{"compound": "the aqueous equilibrium [Ga(C3H3O4)(H2O)5]²⁺ ⇌ [Ga(C3H2O4)(H2O)4]⁺ + H2O + H⁺", "system": "ligand, in any protonation state: malonate", "method": "ωB97M-V/C-PCM//B3LYP-D4 with no outer waters and a literature proton hydration energy", "remark": "the same calculation in ωB97M-V/SMD missed its lab check", "pK_a at 25 °C": -6.2}
{"compound": "a free-standing (100) film of 6 cation layers cut from monoclinic (P21/c) HfO2", "system": "with 4 H2O taken up on each face per 27 Å² cell", "method": "r2SCAN+rVV10", "remark": "not checked against measurements; some molecules are loosely bound and turn easily; sensitive to the arrangement of H; the k-mesh can miss a band edge", "electron affinity from the bulk CBM, averaged over both surfaces [eV]": 3.18}
{"compound": "first intermediate in the aqueous cleavage of the Si-Ge bond of Si(OSiH3)2(GeH3)-GeH3 (a cluster model of SiGe under its native oxide) by HF", "system": "3 further explicit waters, etchant at 1 mol/L, associative path; at this point: adduct", "method": "ωB97M-V/SMD//B3LYP-D4", "Si–Ge(leaving group) Wiberg bond index": 0.89, "IAO partial charge of the central Si [e]": 1.20, "net atomic charge of the leaving Ge from IAO population analysis [e]": 0.15, "bond order (Wiberg) of the new Si–F linkage": 0.43}
{"compound": "the reaction CH3NC* → CH3N* + C* on Si-terminated C49-TiSi2(021) (axes a < c < b)", "method": "RPBE//rev-vdW-DF2", "remark": "not checked against measurements", "energy of reaction with all species adsorbed separately [eV]": -1.06}
{"compound": "conversion of surface-bound N2H4 to surface-bound NH2NH and one H adatom on Rh(111) with acac preadsorbed at an areal density of 1.9 nm⁻²", "system": "1.57 nm² cell, acac: acetylacetonate", "method": "rev-vdW-DF2", "remark": "this method missed its lab check on clean surfaces' barriers; the barrier may be too high, as the path starts above the reactants' lowest state; the clean surface's cell may differ in width", "ETS(covered) − ETS(clean), both relative to the gas phase [eV]": -0.04}
{"compound": "silicon (100)-(2×1) surface with one OH group and one hydrogen atom per dimer and the groups lined up on one side of the row", "system": "band of the Si-O stretch of O bonded to Hf and Si (mixed with the Hf-O stretch of O bonded to Hf and Si; one mode per cell) at the reacting site after the step O-H* + Hf(NEtMe)4 → O-Hf(NEtMe)3* + HNEtMe, A_cell = 1.2 nm²", "method": "rev-vdW-DF2", "remark": "the product may have lower forms", "harmonic normal-mode frequency [cm⁻¹]": 927}
{"compound": "amorphous SiO2 with 4.1 F per nm²", "system": "reaction Mo(CO)6 → Mo(CO)5* + CO, 1.45 nm² cell", "method": "r2SCAN+rVV10", "remark": "one patch of a glass that a learned potential made; the saddle may be that of another motion; the slab has a lower form", "dTS(Mo–F) of the bond formed in the reaction [Å]": 2.81, "dTS(Mo–C) of the bond cleaved in the reaction [Å]": 3.42, "lower limit of the transition-state imaginary frequency [cm⁻¹]": 50, "zero-point energy correction to the transition-state energy relative to the separated reactants [eV]": -0.04}
{"compound": "B-Ta2O5", "space_group": "C2/c", "system": "interstitial F", "method": "DFT-HSE06", "d_min(F–Ta), q = -1 [Å]": 2.05}
{"compound": "hcp Zn", "space_group": "P63/mmc", "system": "(11-20) top surface, current in that plane and perpendicular to [1-100], single crystal with fully diffuse surfaces", "method": "r2SCAN + a Boltzmann size-effect model", "ρ_film (5 nm, 295 K) [μΩ cm]": 14.6, "ρ_film (10 nm, 295 K) [μΩ cm]": 11.2, "ρ_film (20 nm, 295 K) [μΩ cm]": 9.36}
{"compound": "amorphous multicomponent oxide with In, Ga and Zn cations in a mole ratio of 3:1:1", "system": "O atom (bonded to 2 In and 1 Ga at 1.81 to 2.17 Å), non-defective cell, melt-quench realization 4", "method": "LAK on r2SCAN geometries", "remark": "such values missed their lab check; a learned potential made the glass; the sign means little, as η is near 1", "C_Q(¹⁷O) [MHz]": 3.61}
{"compound": "Ba-substituted perovskite SrTiO3 (3 Ba on Sr sites per 4 formula units)", "system": "lowest arrangement found, (111) film at -2% biaxial strain, space group Pm", "method": "HSE06 on r2SCAN+rVV10 geometries", "remark": "not checked against measurements; for one orientation of the dopants", "calculated E_gap [eV]": 3.57}
{"compound": "polar orthorhombic (space group No. 29) HfO2 co-substituted with La (3.12% of cation sites) and Al (3.12% of cation sites) plus compensating O-site vacancies (1.56% of O sites)", "system": "zero stress, single Hf30LaAlO63 SQS, single domain, axis 1 ∥ long axis, axis 3 ∥ P (fluorite reference)", "method": "DFT (LDA)", "remark": "not checked against measurements", "elastic stiffness constant C11 [GPa]": 383, "elastic stiffness constant C22 [GPa]": 366, "elastic stiffness constant C33 [GPa]": 353, "elastic stiffness constant C23 [GPa]": 115, "elastic stiffness constant C13 [GPa]": 111, "elastic stiffness constant C12 [GPa]": 149}
{"compound": "zinc-blende InP", "system": "Pt(In)", "method": "G0W0 from r2SCAN + r2SCAN+rVV10 relaxation energies", "remark": "spin-orbit coupling matters here, and is left out; less sure for a partly filled d or f shell; a doubtful quasiparticle; not converged with the cell's size; not checked against measurements", "charge-state transition level (0/1−) referenced to the VBM [eV]": 0.95}
{"compound": "Ti(CH3C(CH2)CH3)I3 adsorbed on the Al-terminated Al3Ti(110) surface", "method": "rev-vdW-DF2", "remark": "some starts fell apart, so it may be short-lived", "net Bader charge of the adsorbate [e]": -2.08, "adsorption-induced work function change at a coverage of one adsorbate per 1.4 nm² [eV]": 0.12, "ω_max of the adsorbate (harmonic) [cm⁻¹]": 3000}
{"compound": "gaseous AlMe2(SiMe3)", "system": "name: dimethyl(trimethylsilyl)aluminium", "method": "binary-encounter-Bethe (BEB) theory on Hartree-Fock orbitals with an ωB97M-V threshold", "remark": "not checked against measurements", "total electron-impact ionization cross section at the peak [Å²]": 21.6, "energy of the electron-impact ionisation cross-section maximum [eV]": 68}
{"compound": "gas-phase reaction CrOBr3⁻ → CrOBr2 + Br⁻", "method": "ωB97M-V//ωB97X-D3(BJ)", "remark": "not checked against measurements; unsure, as CCSD(T) disagrees", "0 K dissociation energy [eV]": 2.77}